DFT results

HSE06 gives MnSc16Ge15O56 (space group #166) a calculated E_gap of 4.4 eV. r²SCAN gives the (100) surface plane of strontium zirconium oxide (SrZr5O11) (space group #14) a surface energy per unit area of 1.1 J m⁻².